Relaxed structures from a DFT study of the reaction AlCH3(g) → AlCH3* (adsorption of a growth species) on clean InN(0001)-2×2 with In adatoms

They can include metastable forms and reference structures, such as a clean host or a free molecule. Learned potentials proposed many of the starting structures, and made any amorphous part.

A slab (AlB3CF9H12In51N48), relaxed in r2SCAN+rVV10 with the first 45 atoms held:
125
Lattice="12.2549 0 0 -6.1275 10.6131 0 0 0 30" pbc="T T F"
F 3.507 1.156 6
F 9.5 2.459 6
F -0.753 3.46 6
F -2.62 4.693 6
F 3.373 5.997 6
F 5.375 6.998 6
F 3.507 8.231 6
F -2.754 9.535 6
F -0.753 10.536 6
B 4.085 0 6.457
B -2.042 3.538 6.457
B 4.085 7.075 6.457
H 10.213 0 6.987
H 1.021 1.769 6.987
H 7.149 1.769 6.987
H 4.085 3.538 6.987
H 1.021 5.307 6.987
H 7.149 5.307 6.987
H -2.043 7.075 6.987
H -5.106 8.844 6.987
H 1.021 8.844 6.987
N 4.085 0 7.997
N 10.213 0 7.997
N 1.021 1.769 7.997
N 7.149 1.769 7.997
N -2.042 3.538 7.997
N 4.085 3.538 7.997
N 1.021 5.307 7.997
N 7.149 5.307 7.997
N -2.043 7.075 7.997
N 4.085 7.075 7.997
N -5.106 8.844 7.997
N 1.021 8.844 7.997
In 2.042 0 8.685
In 8.17 0 8.685
In -1.021 1.769 8.685
In 5.106 1.769 8.685
In 2.042 3.538 8.685
In 8.17 3.538 8.685
In -1.021 5.307 8.685
In 5.106 5.307 8.685
In -4.085 7.075 8.685
In 2.042 7.075 8.685
In -1.021 8.844 8.685
In 5.106 8.844 8.685
N -1.006 1.758 10.847
N 5.111 1.778 10.842
N 2.039 3.532 10.836
N 8.16 3.539 10.839
N -1.017 5.319 10.84
N 5.113 5.299 10.839
N -4.085 7.075 10.826
N 2.026 7.082 10.847
N 5.114 8.854 10.84
N 2.04 10.607 10.836
N 2.031 0.005 10.854
N -1.011 8.837 10.854
In 4.087 0.003 11.526
In 7.151 1.77 11.547
In -2.041 3.538 11.514
In 4.086 3.541 11.548
In 1.019 5.306 11.547
In 4.085 7.077 11.515
In 4.086 10.612 11.547
In 1.023 1.771 11.587
In 7.151 5.309 11.555
In -2.05 7.074 11.555
In 1.023 8.846 11.588
In 7.151 8.837 11.555
N 4.09 0.008 13.698
N 7.152 1.774 13.697
N -2.041 3.539 13.665
N 4.088 3.544 13.698
N 1.022 5.299 13.699
N 7.153 5.313 13.7
N -2.065 7.067 13.706
N 4.085 7.078 13.666
N 7.153 8.82 13.707
N 4.078 10.61 13.699
N 1.026 1.777 13.773
N 1.027 8.852 13.773
In 8.186 0.042 14.432
In 5.114 1.783 14.395
In 11.194 1.774 14.396
In 8.18 3.548 14.396
In 2.07 3.572 14.432
In -1.026 5.3 14.402
In 5.11 5.321 14.397
In 2.067 7.043 14.396
In -1.056 8.831 14.384
In 5.103 8.837 14.403
In -4.078 10.576 14.384
In 8.161 7.059 14.474
N 5.122 1.794 16.54
N 8.196 3.54 16.524
N -1.013 5.301 16.51
N 5.097 5.333 16.526
N 5.098 8.849 16.51
N 8.176 0.051 16.631
N 11.205 1.749 16.578
N 2.084 3.568 16.631
N 2.04 7.039 16.579
N 8.159 7.055 16.63
N -1.055 8.834 16.576
N -4.075 10.578 16.577
In 1.019 1.772 16.967
In 1.028 8.843 16.967
In 10.2 3.53 17.332
In 4.084 7.062 17.337
In -2.044 10.607 17.271
In 7.175 1.843 17.375
In 4.139 3.598 17.367
In 7.138 5.286 17.401
In -2.059 7.062 17.411
In 7.146 8.822 17.412
In 1.01 5.311 17.475
In 4.095 10.607 17.474
In 4.978 1.567 19.386
In -1.126 5.259 19.382
In 5.118 8.734 19.382
Al 6.366 3.896 19.61
C 6.576 4.237 21.54
H 7.22 5.105 21.698
H 5.609 4.444 22.006
H 7.021 3.383 22.056

A slab (AlB3CF9H12In51N48), relaxed in r2SCAN+rVV10 with the first 45 atoms held:
125
Lattice="12.2549 0 0 -6.1275 10.6131 0 0 0 30" pbc="T T F"
F 3.507 1.156 6
F 9.5 2.459 6
F -0.753 3.46 6
F -2.62 4.693 6
F 3.373 5.997 6
F 5.375 6.998 6
F 3.507 8.231 6
F -2.754 9.535 6
F -0.753 10.536 6
B 4.085 0 6.457
B -2.042 3.538 6.457
B 4.085 7.075 6.457
H 10.213 0 6.987
H 1.021 1.769 6.987
H 7.149 1.769 6.987
H 4.085 3.538 6.987
H 1.021 5.307 6.987
H 7.149 5.307 6.987
H -2.043 7.075 6.987
H -5.106 8.844 6.987
H 1.021 8.844 6.987
N 4.085 0 7.997
N 10.213 0 7.997
N 1.021 1.769 7.997
N 7.149 1.769 7.997
N -2.042 3.538 7.997
N 4.085 3.538 7.997
N 1.021 5.307 7.997
N 7.149 5.307 7.997
N -2.043 7.075 7.997
N 4.085 7.075 7.997
N -5.106 8.844 7.997
N 1.021 8.844 7.997
In 2.042 0 8.685
In 8.17 0 8.685
In -1.021 1.769 8.685
In 5.106 1.769 8.685
In 2.042 3.538 8.685
In 8.17 3.538 8.685
In -1.021 5.307 8.685
In 5.106 5.307 8.685
In -4.085 7.075 8.685
In 2.042 7.075 8.685
In -1.021 8.844 8.685
In 5.106 8.844 8.685
N 2.033 0.002 10.84
N -1.015 1.762 10.836
N 5.11 1.778 10.843
N 2.042 3.537 10.829
N -1.019 5.313 10.841
N 5.118 5.3 10.847
N 2.032 7.085 10.848
N 8.168 7.066 10.837
N -1.009 8.836 10.847
N 5.108 8.856 10.841
N 2.04 10.609 10.843
N 8.159 3.542 10.854
In 4.084 -0.001 11.52
In -2.036 3.533 11.529
In 4.083 3.54 11.548
In 1.021 5.308 11.542
In -2.039 7.075 11.546
In 4.087 7.077 11.521
In -5.107 8.844 11.541
In 10.219 0.007 11.555
In 1.018 1.769 11.555
In 7.146 1.77 11.552
In 7.146 5.306 11.587
In 1.019 8.844 11.587
N 4.079 0.001 13.678
N 10.228 0.015 13.706
N 1.016 1.77 13.701
N 7.14 1.767 13.716
N -2.024 3.524 13.689
N 4.075 3.537 13.699
N 1.021 5.306 13.686
N -2.038 7.078 13.699
N 4.091 7.074 13.682
N 7.148 8.841 13.684
N 7.144 5.307 13.772
N 1.017 8.845 13.773
In 2.035 0 14.393
In 8.201 0.021 14.393
In 5.085 1.766 14.393
In 2.029 3.538 14.408
In 8.206 3.516 14.384
In -1.018 5.303 14.403
In 5.062 5.303 14.421
In 2.065 7.041 14.397
In -4.066 7.108 14.403
In 5.109 8.844 14.401
In -1.065 8.854 14.421
In -1.004 1.772 14.467
N 5.072 1.768 16.54
N 2.022 3.555 16.537
N -1.026 5.315 16.511
N 5.1 8.837 16.511
N -4.097 10.59 16.522
N 8.193 0.023 16.585
N -1 1.771 16.625
N 8.198 3.511 16.576
N 5.059 5.287 16.622
N -4.052 7.086 16.586
N 2.08 7.058 16.581
N -1.069 8.864 16.622
In 7.145 5.306 16.966
In 1.017 8.835 16.967
In 7.15 1.769 17.265
In 1.029 5.302 17.332
In -5.098 8.848 17.311
In 4.009 0.01 17.371
In 10.23 0.014 17.416
In 1.039 1.762 17.404
In -2.023 3.529 17.419
In 4.006 3.525 17.364
In -2.039 7.065 17.478
In 4.091 7.085 17.48
In 5.341 1.781 19.384
In -0.929 5.244 19.386
In 5.21 8.93 19.384
Al 2.632 1.725 19.613
C 2.181 1.65 21.529
H 1.301 2.27 21.719
H 1.92 0.62 21.787
H 2.982 1.974 22.194

A slab (AlB3CF9H12In51N48), relaxed in r2SCAN+rVV10 with the first 45 atoms held:
125
Lattice="12.2549 0 0 -6.1275 10.6131 0 0 0 30" pbc="T T F"
F 3.507 1.156 6
F 9.5 2.459 6
F -0.753 3.46 6
F -2.62 4.693 6
F 3.373 5.997 6
F 5.375 6.998 6
F 3.507 8.231 6
F -2.754 9.535 6
F -0.753 10.536 6
B 4.085 0 6.457
B -2.042 3.538 6.457
B 4.085 7.075 6.457
H 10.213 0 6.987
H 1.021 1.769 6.987
H 7.149 1.769 6.987
H 4.085 3.538 6.987
H 1.021 5.307 6.987
H 7.149 5.307 6.987
H -2.043 7.075 6.987
H -5.106 8.844 6.987
H 1.021 8.844 6.987
N 4.085 0 7.997
N 10.213 0 7.997
N 1.021 1.769 7.997
N 7.149 1.769 7.997
N -2.042 3.538 7.997
N 4.085 3.538 7.997
N 1.021 5.307 7.997
N 7.149 5.307 7.997
N -2.043 7.075 7.997
N 4.085 7.075 7.997
N -5.106 8.844 7.997
N 1.021 8.844 7.997
In 2.042 0 8.685
In 8.17 0 8.685
In -1.021 1.769 8.685
In 5.106 1.769 8.685
In 2.042 3.538 8.685
In 8.17 3.538 8.685
In -1.021 5.307 8.685
In 5.106 5.307 8.685
In -4.085 7.075 8.685
In 2.042 7.075 8.685
In -1.021 8.844 8.685
In 5.106 8.844 8.685
N 2.032 0.002 10.841
N 5.111 1.787 10.84
N 11.231 1.762 10.838
N 2.045 3.545 10.827
N -1.014 5.309 10.843
N 8.168 7.061 10.834
N -1.001 8.831 10.845
N 5.102 8.858 10.84
N 2.039 10.608 10.844
N 8.157 3.54 10.851
N 5.118 5.3 10.855
N 2.034 7.081 10.851
In 4.094 0 11.501
In 1.015 1.78 11.533
In 10.211 3.537 11.531
In -2.039 7.072 11.54
In 4.087 7.079 11.526
In 7.143 8.838 11.527
In 10.214 0.007 11.563
In 7.145 1.769 11.553
In 4.08 3.54 11.561
In 1.023 5.309 11.557
In 7.15 5.3 11.591
In 1.026 8.84 11.592
N 4.098 0 13.652
N 10.22 0.016 13.724
N 1.01 1.792 13.674
N 7.134 1.762 13.713
N 4.065 3.537 13.72
N 10.211 3.534 13.691
N 1.026 5.305 13.709
N -2.042 7.073 13.69
N 4.098 7.086 13.694
N 7.142 8.832 13.67
N 7.155 5.296 13.779
N 1.03 8.836 13.78
In 2.04 0.01 14.312
In 8.185 0.027 14.414
In -1.004 1.79 14.434
In 5.087 1.76 14.407
In 2.019 3.531 14.441
In 8.192 3.493 14.423
In -1.023 5.305 14.408
In 5.074 5.309 14.402
In 2.076 7.037 14.424
In -4.065 7.107 14.401
In -1.059 8.847 14.394
In 5.119 8.852 14.408
N 2.037 0.009 16.408
N 5.064 1.743 16.55
N -1.028 5.31 16.514
N 8.177 0.023 16.615
N -1.001 1.809 16.591
N 1.999 3.538 16.592
N 8.154 3.459 16.624
N 5.081 5.31 16.602
N 2.118 7.048 16.623
N -4.059 7.095 16.585
N -1.053 8.831 16.582
N 5.147 8.863 16.551
In 7.167 5.295 16.964
In 1.019 8.817 16.969
In 10.239 0.055 17.28
In 4.023 3.544 17.289
In -5.027 8.897 17.312
In -2.128 10.57 17.31
In 1.036 1.741 17.425
In 10.209 3.535 17.401
In 1.023 5.305 17.396
In 7.093 1.724 17.471
In -2.037 7.063 17.471
In 4.15 7.092 17.478
In 4.87 1.802 19.402
In -0.977 5.241 19.394
In 5.197 9.07 19.396
Al 1.952 0.204 19.491
C 2.02 0.057 21.453
H -3.53 9.795 21.76
H 2.484 0.941 21.898
H -5.111 10.577 21.878

A slab (AlB3CF9H12In51N48), relaxed in r2SCAN+rVV10 with the first 45 atoms held:
125
Lattice="12.2549 0 0 -6.1275 10.6131 0 0 0 30" pbc="T T F"
F 3.507 1.156 6
F 9.5 2.459 6
F -0.753 3.46 6
F -2.62 4.693 6
F 3.373 5.997 6
F 5.375 6.998 6
F 3.507 8.231 6
F -2.754 9.535 6
F -0.753 10.536 6
B 4.085 0 6.457
B -2.042 3.538 6.457
B 4.085 7.075 6.457
H 10.213 0 6.987
H 1.021 1.769 6.987
H 7.149 1.769 6.987
H 4.085 3.538 6.987
H 1.021 5.307 6.987
H 7.149 5.307 6.987
H -2.043 7.075 6.987
H -5.106 8.844 6.987
H 1.021 8.844 6.987
N 4.085 0 7.997
N 10.213 0 7.997
N 1.021 1.769 7.997
N 7.149 1.769 7.997
N -2.042 3.538 7.997
N 4.085 3.538 7.997
N 1.021 5.307 7.997
N 7.149 5.307 7.997
N -2.043 7.075 7.997
N 4.085 7.075 7.997
N -5.106 8.844 7.997
N 1.021 8.844 7.997
In 2.042 0 8.685
In 8.17 0 8.685
In -1.021 1.769 8.685
In 5.106 1.769 8.685
In 2.042 3.538 8.685
In 8.17 3.538 8.685
In -1.021 5.307 8.685
In 5.106 5.307 8.685
In -4.085 7.075 8.685
In 2.042 7.075 8.685
In -1.021 8.844 8.685
In 5.106 8.844 8.685
N 5.12 1.772 10.841
N 2.03 3.529 10.835
N 8.166 3.532 10.838
N -1.023 5.316 10.843
N 5.113 5.299 10.841
N -4.08 7.082 10.827
N 2.021 7.086 10.845
N 5.119 8.857 10.84
N 2.04 10.607 10.845
N 2.031 0.005 10.855
N -1.012 1.758 10.851
N -1.011 8.839 10.851
In 4.087 0.003 11.526
In -2.042 3.536 11.53
In 4.081 3.531 11.526
In 1.016 5.309 11.54
In 7.162 5.307 11.533
In 4.081 7.084 11.501
In 1.015 1.765 11.59
In 7.154 1.773 11.562
In -2.042 7.079 11.559
In -5.102 8.84 11.562
In 1.015 8.846 11.593
In 4.087 10.61 11.553
N 4.088 0.015 13.694
N 7.159 1.783 13.723
N 4.076 3.526 13.67
N 10.212 3.536 13.69
N 1.018 5.307 13.69
N 7.174 5.309 13.674
N -2.047 7.08 13.711
N 4.078 7.088 13.652
N 7.157 8.826 13.722
N 4.086 10.597 13.713
N 1.009 1.767 13.777
N 1.01 8.846 13.781
In 5.116 5.311 14.31
In 8.186 0.025 14.413
In 5.107 1.783 14.402
In 11.184 1.766 14.422
In 2.056 3.57 14.397
In 8.181 3.564 14.429
In -1.022 5.305 14.411
In 2.065 7.043 14.397
In 8.175 7.052 14.445
In 5.107 8.823 14.41
In -1.071 8.854 14.427
In -4.067 10.585 14.403
N 5.116 5.307 16.406
N 5.102 1.813 16.547
N -1.015 5.306 16.517
N 8.184 0.016 16.615
N 11.173 1.717 16.622
N 2.04 3.569 16.582
N 8.196 3.576 16.586
N 2.051 7.039 16.587
N 8.188 7.037 16.596
N 5.103 8.796 16.551
N -1.082 8.897 16.627
N -4.067 10.592 16.604
In 1 1.775 16.964
In 1.001 8.825 16.971
In 7.183 1.821 17.264
In 4.084 3.63 17.289
In 4.096 6.977 17.323
In -5.071 8.795 17.297
In -2.042 3.535 17.399
In 7.116 5.304 17.427
In -2.047 7.076 17.401
In 4.069 0.066 17.479
In 1.008 5.305 17.475
In 4.072 10.545 17.475
In 5.254 1.971 19.389
In -1.101 5.311 19.398
In 5.249 8.664 19.4
Al 5.324 5.229 19.488
C 5.167 5.258 21.45
H 4.124 5.158 21.76
H 5.735 4.443 21.908
H 5.551 6.197 21.855

A slab (AlB3CF9H12In51N48), relaxed in r2SCAN+rVV10 with the first 45 atoms held:
125
Lattice="12.2549 0 0 -6.1275 10.6131 0 0 0 30" pbc="T T F"
F 3.507 1.156 6
F 9.5 2.459 6
F -0.753 3.46 6
F -2.62 4.693 6
F 3.373 5.997 6
F 5.375 6.998 6
F 3.507 8.231 6
F -2.754 9.535 6
F -0.753 10.536 6
B 4.085 0 6.457
B -2.042 3.538 6.457
B 4.085 7.075 6.457
H 10.213 0 6.987
H 1.021 1.769 6.987
H 7.149 1.769 6.987
H 4.085 3.538 6.987
H 1.021 5.307 6.987
H 7.149 5.307 6.987
H -2.043 7.075 6.987
H -5.106 8.844 6.987
H 1.021 8.844 6.987
N 4.085 0 7.997
N 10.213 0 7.997
N 1.021 1.769 7.997
N 7.149 1.769 7.997
N -2.042 3.538 7.997
N 4.085 3.538 7.997
N 1.021 5.307 7.997
N 7.149 5.307 7.997
N -2.043 7.075 7.997
N 4.085 7.075 7.997
N -5.106 8.844 7.997
N 1.021 8.844 7.997
In 2.042 0 8.685
In 8.17 0 8.685
In -1.021 1.769 8.685
In 5.106 1.769 8.685
In 2.042 3.538 8.685
In 8.17 3.538 8.685
In -1.021 5.307 8.685
In 5.106 5.307 8.685
In -4.085 7.075 8.685
In 2.042 7.075 8.685
In -1.021 8.844 8.685
In 5.106 8.844 8.685
N 8.169 -0.001 10.831
N -1.002 1.768 10.846
N 5.103 1.773 10.841
N 2.043 3.533 10.841
N 8.159 3.554 10.846
N -1.013 5.32 10.843
N 2.036 7.068 10.838
N 8.165 7.074 10.84
N -1.024 8.835 10.838
N 5.111 8.844 10.841
N 2.03 0.007 10.855
N 5.118 5.299 10.855
In 10.222 0.001 11.529
In 7.145 1.778 11.528
In -2.039 3.542 11.515
In 4.08 7.074 11.535
In 1.015 8.833 11.533
In -2.041 10.608 11.534
In 1.026 1.773 11.592
In 4.088 3.536 11.552
In 1.023 5.306 11.557
In 7.15 5.313 11.591
In -2.044 7.077 11.556
In 7.145 8.846 11.552
N 10.223 0.001 13.673
N 7.145 1.779 13.673
N -2.04 3.541 13.675
N 4.096 3.527 13.712
N 1.028 5.304 13.71
N -2.048 7.078 13.709
N 4.068 7.077 13.703
N 1.01 8.824 13.675
N 7.134 8.849 13.712
N -2.033 10.599 13.703
N 1.029 1.781 13.781
N 7.154 5.32 13.779
In 2.037 10.602 14.323
In 5.12 1.755 14.404
In 11.195 1.774 14.397
In 8.194 3.509 14.394
In 2.074 3.575 14.432
In -1.022 5.304 14.407
In 5.074 5.31 14.402
In -4.069 7.122 14.432
In 2.023 7.082 14.431
In -1.006 8.83 14.43
In 5.087 8.849 14.408
In -4.066 10.587 14.402
N 2.033 10.597 16.419
N 5.15 1.746 16.549
N -1.024 5.299 16.516
N 11.2 1.782 16.587
N 8.201 3.52 16.584
N 2.122 3.556 16.632
N 5.079 5.302 16.604
N 2.001 7.072 16.587
N -4.107 7.155 16.63
N -1.006 8.805 16.586
N 5.065 8.87 16.552
N -4.075 10.589 16.604
In 1.018 1.786 16.969
In 7.165 5.315 16.969
In 10.125 0.04 17.316
In 7.229 1.719 17.303
In 4.024 7.07 17.283
In -2.017 10.557 17.278
In 1.027 5.3 17.384
In -2.051 7.076 17.387
In 1.029 8.861 17.425
In 4.158 3.513 17.476
In -2.033 3.552 17.477
In 7.093 8.896 17.479
In 5.2 1.539 19.4
In -0.954 5.418 19.396
In 4.869 8.804 19.405
Al 1.905 10.432 19.497
C 2.004 10.534 21.461
H 8.704 0.796 21.775
H 2.492 9.645 21.87
H 1.011 10.6 21.914

A slab (AlB3CF9H12In51N48), relaxed in r2SCAN+rVV10 with the first 45 atoms held:
125
Lattice="12.2549 0 0 -6.1275 10.6131 0 0 0 30" pbc="T T F"
F 3.507 1.156 6
F 9.5 2.459 6
F -0.753 3.46 6
F -2.62 4.693 6
F 3.373 5.997 6
F 5.375 6.998 6
F 3.507 8.231 6
F -2.754 9.535 6
F -0.753 10.536 6
B 4.085 0 6.457
B -2.042 3.538 6.457
B 4.085 7.075 6.457
H 10.213 0 6.987
H 1.021 1.769 6.987
H 7.149 1.769 6.987
H 4.085 3.538 6.987
H 1.021 5.307 6.987
H 7.149 5.307 6.987
H -2.043 7.075 6.987
H -5.106 8.844 6.987
H 1.021 8.844 6.987
N 4.085 0 7.997
N 10.213 0 7.997
N 1.021 1.769 7.997
N 7.149 1.769 7.997
N -2.042 3.538 7.997
N 4.085 3.538 7.997
N 1.021 5.307 7.997
N 7.149 5.307 7.997
N -2.043 7.075 7.997
N 4.085 7.075 7.997
N -5.106 8.844 7.997
N 1.021 8.844 7.997
In 2.042 0 8.685
In 8.17 0 8.685
In -1.021 1.769 8.685
In 5.106 1.769 8.685
In 2.042 3.538 8.685
In 8.17 3.538 8.685
In -1.021 5.307 8.685
In 5.106 5.307 8.685
In -4.085 7.075 8.685
In 2.042 7.075 8.685
In -1.021 8.844 8.685
In 5.106 8.844 8.685
N 2.028 0.011 10.848
N -1.015 1.765 10.85
N 5.113 1.781 10.838
N 2.04 3.538 10.839
N -1.015 5.311 10.838
N 2.036 7.078 10.85
N 8.164 7.065 10.837
N -1.004 8.837 10.848
N 5.107 8.853 10.838
N 2.044 10.611 10.839
N 8.158 3.538 10.85
N 5.113 5.296 10.85
In 4.088 0.005 11.507
In -2.044 3.543 11.526
In -2.039 7.072 11.532
In 4.09 7.077 11.525
In 7.144 8.845 11.532
In 10.218 -0.001 11.551
In 1.016 1.777 11.576
In 7.145 1.766 11.552
In 4.085 3.534 11.552
In 1.018 5.311 11.551
In 7.143 5.297 11.579
In 1.031 8.844 11.576
N 4.09 0.01 13.666
N 7.137 1.756 13.711
N 4.08 3.521 13.711
N -2.046 3.555 13.694
N 1.009 5.316 13.71
N -2.04 7.069 13.682
N 4.102 7.081 13.694
N 7.142 8.843 13.682
N 4.099 10.607 13.71
N 1.01 1.789 13.758
N 7.138 5.287 13.762
N 1.045 8.844 13.759
In 8.2 0.027 14.412
In 5.098 1.755 14.44
In 11.191 1.783 14.403
In 8.184 3.496 14.405
In 2.051 3.577 14.411
In -1.03 5.317 14.438
In 5.064 5.298 14.405
In 2.077 7.046 14.403
In -4.075 7.093 14.361
In -1.043 8.848 14.352
In 5.12 8.842 14.437
In -4.071 10.596 14.352
N -4.085 7.075 16.52
N -1.024 8.848 16.513
N -4.081 10.612 16.513
N 8.236 0.017 16.606
N 5.08 1.724 16.586
N 11.179 1.818 16.599
N 8.158 3.467 16.604
N 2.024 3.604 16.605
N 5.052 5.261 16.603
N -1.049 5.356 16.582
N 2.113 7.052 16.599
N 5.163 8.845 16.58
In 1.009 1.782 16.921
In 7.139 5.288 16.917
In 1.038 8.84 16.921
In 10.266 0.026 17.433
In 7.147 1.706 17.436
In 4.032 3.506 17.433
In 10.167 3.574 17.44
In 1.018 5.366 17.434
In -2.071 7.127 17.384
In 4.141 7.055 17.44
In -5.047 8.846 17.386
In -2.069 10.568 17.391
In 5.125 1.804 19.493
In -0.999 5.287 19.495
Al -3.056 8.85 19.466
In 5.081 8.853 19.496
C -3.052 8.869 21.424
H -3.517 7.966 21.826
H -2.031 8.923 21.811
H -3.603 9.732 21.807

A slab (AlB3CF9H12In51N48), relaxed in r2SCAN+rVV10 with the first 45 atoms held:
125
Lattice="12.2549 0 0 -6.1275 10.6131 0 0 0 30" pbc="T T F"
F 3.507 1.156 6
F 9.5 2.459 6
F -0.753 3.46 6
F -2.62 4.693 6
F 3.373 5.997 6
F 5.375 6.998 6
F 3.507 8.231 6
F -2.754 9.535 6
F -0.753 10.536 6
B 4.085 0 6.457
B -2.042 3.538 6.457
B 4.085 7.075 6.457
H 10.213 0 6.987
H 1.021 1.769 6.987
H 7.149 1.769 6.987
H 4.085 3.538 6.987
H 1.021 5.307 6.987
H 7.149 5.307 6.987
H -2.043 7.075 6.987
H -5.106 8.844 6.987
H 1.021 8.844 6.987
N 4.085 0 7.997
N 10.213 0 7.997
N 1.021 1.769 7.997
N 7.149 1.769 7.997
N -2.042 3.538 7.997
N 4.085 3.538 7.997
N 1.021 5.307 7.997
N 7.149 5.307 7.997
N -2.043 7.075 7.997
N 4.085 7.075 7.997
N -5.106 8.844 7.997
N 1.021 8.844 7.997
In 2.042 0 8.685
In 8.17 0 8.685
In -1.021 1.769 8.685
In 5.106 1.769 8.685
In 2.042 3.538 8.685
In 8.17 3.538 8.685
In -1.021 5.307 8.685
In 5.106 5.307 8.685
In -4.085 7.075 8.685
In 2.042 7.075 8.685
In -1.021 8.844 8.685
In 5.106 8.844 8.685
N 2.027 0.008 10.844
N -1.01 1.762 10.846
N 5.112 1.778 10.84
N 2.036 3.531 10.833
N 8.158 3.55 10.847
N -1.017 5.319 10.84
N 5.12 5.301 10.844
N 2.032 7.083 10.849
N 8.169 7.069 10.839
N -1.007 8.835 10.844
N 5.111 8.849 10.84
N 2.04 10.602 10.836
In 7.154 1.77 11.538
In -2.04 3.541 11.516
In 4.084 3.542 11.538
In 1.021 5.308 11.545
In 4.087 7.073 11.526
In -5.107 8.845 11.545
In -2.044 10.61 11.512
In 4.088 10.612 11.542
In 1.02 1.769 11.586
In 7.145 5.309 11.589
In -2.04 7.08 11.553
In 1.018 8.842 11.59
N 7.161 1.767 13.686
N -2.036 3.544 13.673
N 4.078 3.541 13.683
N 1.021 5.303 13.692
N -2.039 7.086 13.705
N 4.091 7.066 13.687
N -5.107 8.845 13.692
N -2.047 10.611 13.666
N 4.089 10.607 13.691
N 1.019 1.771 13.765
N 7.142 5.312 13.775
N 1.014 8.843 13.776
In 8.194 0.023 14.402
In 5.104 1.766 14.373
In 11.194 1.772 14.404
In 8.197 3.515 14.389
In 2.059 3.565 14.415
In -1.02 5.309 14.411
In 5.063 5.295 14.429
In 2.063 7.041 14.403
In -4.067 7.111 14.412
In 5.107 8.837 14.412
In -1.064 8.863 14.43
In -4.066 10.586 14.404
N 5.124 1.767 16.481
N -1.018 5.324 16.511
N 5.108 8.824 16.512
N 8.202 0.024 16.588
N 11.186 1.769 16.587
N 8.203 3.512 16.576
N 2.069 3.565 16.594
N 5.059 5.256 16.63
N 2.064 7.038 16.584
N -4.065 7.11 16.592
N -1.068 8.895 16.632
N -4.058 10.582 16.585
In 1.008 1.765 16.954
In 7.152 5.311 16.957
In 1.026 8.835 16.959
In 7.138 1.77 17.296
In 4.106 0.078 17.449
In 4.108 3.458 17.449
In -2.032 3.55 17.437
In 1.022 5.302 17.423
In -2.042 7.091 17.432
In 4.084 7.057 17.436
In -5.106 8.85 17.423
In 4.099 10.6 17.44
In -1.017 5.332 19.379
In 5.11 8.814 19.379
Al 3.259 1.763 19.591
In 5.827 1.783 19.825
H 0.832 2.623 19.93
H 0.881 0.847 20.06
C 1.421 1.772 20.289
H 1.458 1.86 21.38

A slab (AlB3CF9H12In51N48), relaxed in r2SCAN+rVV10 with the first 45 atoms held:
125
Lattice="12.2549 0 0 -6.1275 10.6131 0 0 0 30" pbc="T T F"
F 3.507 1.156 6
F 9.5 2.459 6
F -0.753 3.46 6
F -2.62 4.693 6
F 3.373 5.997 6
F 5.375 6.998 6
F 3.507 8.231 6
F -2.754 9.535 6
F -0.753 10.536 6
B 4.085 0 6.457
B -2.042 3.538 6.457
B 4.085 7.075 6.457
H 10.213 0 6.987
H 1.021 1.769 6.987
H 7.149 1.769 6.987
H 4.085 3.538 6.987
H 1.021 5.307 6.987
H 7.149 5.307 6.987
H -2.043 7.075 6.987
H -5.106 8.844 6.987
H 1.021 8.844 6.987
N 4.085 0 7.997
N 10.213 0 7.997
N 1.021 1.769 7.997
N 7.149 1.769 7.997
N -2.042 3.538 7.997
N 4.085 3.538 7.997
N 1.021 5.307 7.997
N 7.149 5.307 7.997
N -2.043 7.075 7.997
N 4.085 7.075 7.997
N -5.106 8.844 7.997
N 1.021 8.844 7.997
In 2.042 0 8.685
In 8.17 0 8.685
In -1.021 1.769 8.685
In 5.106 1.769 8.685
In 2.042 3.538 8.685
In 8.17 3.538 8.685
In -1.021 5.307 8.685
In 5.106 5.307 8.685
In -4.085 7.075 8.685
In 2.042 7.075 8.685
In -1.021 8.844 8.685
In 5.106 8.844 8.685
N 2.03 0.007 10.845
N -1.008 1.763 10.846
N 5.11 1.778 10.84
N 2.038 3.53 10.836
N 8.158 3.548 10.846
N -1.018 5.316 10.839
N 5.12 5.3 10.846
N 2.031 7.081 10.846
N 8.167 7.07 10.837
N -1.009 8.836 10.845
N 5.113 8.852 10.839
N 2.039 10.604 10.835
In 4.085 -0.001 11.518
In 10.215 0.001 11.541
In 7.151 1.771 11.54
In -2.042 3.539 11.52
In 4.085 3.54 11.544
In 1.02 5.307 11.543
In -2.041 7.077 11.548
In 4.086 7.076 11.52
In -5.105 8.847 11.547
In 1.021 1.767 11.587
In 7.148 5.308 11.588
In 1.019 8.841 11.585
N 4.086 0.001 13.674
N 7.153 1.768 13.687
N -2.044 3.541 13.678
N 4.082 3.538 13.694
N 1.018 5.304 13.69
N -2.041 7.078 13.697
N 4.088 7.076 13.679
N -5.104 8.848 13.696
N 4.087 10.611 13.688
N 1.021 1.767 13.769
N 7.148 5.311 13.772
N 1.016 8.839 13.766
In 8.188 0.023 14.397
In 5.109 1.765 14.396
In 11.195 1.772 14.405
In 8.189 3.509 14.404
In 2.055 3.567 14.407
In -1.024 5.305 14.412
In 5.068 5.31 14.409
In 2.064 7.041 14.401
In -4.066 7.111 14.413
In 5.107 8.843 14.411
In -1.06 8.851 14.416
In -4.06 10.585 14.415
N 5.128 1.773 16.516
N -1.029 5.306 16.513
N 5.112 8.847 16.511
N 8.186 0.024 16.57
N 11.192 1.772 16.586
N 8.177 3.504 16.59
N 2.063 3.568 16.587
N 5.064 5.303 16.602
N 2.065 7.032 16.583
N -4.065 7.116 16.593
N -1.063 8.861 16.607
N -4.036 10.587 16.603
In 1.019 1.764 16.961
In 7.151 5.318 16.955
In 1.026 8.832 16.952
In 4.126 0.038 17.446
In 7.124 1.763 17.374
In 4.095 3.517 17.377
In 10.206 3.539 17.439
In 1.013 5.302 17.421
In -2.042 7.077 17.435
In 4.084 7.085 17.443
In -5.103 8.856 17.426
In 4.08 10.61 17.421
In -1.016 5.313 19.384
In 5.115 8.862 19.382
In 4.517 1.9 19.672
Al 7.007 1.266 20.112
H 9.264 0.622 21.114
C 8.227 0.535 21.446
H 1.885 10.086 21.599
H 8.118 1.038 22.41
